Calculated properties

According to r2SCAN molecular dynamics, the recoil ejection of HfBr from the surface of hydroxylated monoclinic HfO2(001), with 7.6 bridging OH per nm², then modified (OH replaced by Br: 3.8 per nm²) (kick along the outward normal to the group HfBr as a whole with ligands that it shared with its neighbours, which has 5 Hf-O and 1 Br-Hf bonds to the surface and whose Hf lies 2.60 Å below the highest atom, 1.06 nm² cell at 0 K, one trajectory after a recoil of 11.91 eV, the departing fragment being the kicked atoms with any ligands that hung on them, less any that have broken away) (remark: may be off, as the trajectory didn't conserve energy well) has a peak binding force on the escaping fragment of 5.84 eV/Å and a rise of the departing fragment at the maximum attractive force of 0.59 Å.